Computed values

Formula  Space group  System  Method  Remark  Result
AuGaS2  Cc  Fe replacing Ga (Fe_Ga)  DD-RSH-CAM  -  ε(-/0) − E_v 0.68 eV; E_c − ε(-/0) 1.92 eV
rhombohedral YOF  -  H diffusing interstitially, q=-1  RPA+ on HSE06's orbitals  this method missed its lab check  3D migration barrier 1.31 eV
PbAs2O6  P-31m  As-site vacancy (V_As)  HSE  further charges may be stable  ε(-/0) − E_v 0.81 eV; E_c − ε(-/0) 3.05 eV; ε(3-/-) − E_v 1.55 eV; E_c − ε(3-/-) 2.31 eV; ε(5-/3-) − E_v 1.77 eV; E_c − ε(5-/3-) 2.09 eV
C4H2Cl2N4O2  C2/c  H-site vacancy (V_H), site 8f at 0.1 0.07 0.01, in equilibrium with the phases into which the crystal would decompose  r2SCAN+rVV10 with HSE06 band edges  -  formation energy for E_F in the middle of the band gap 1.88 eV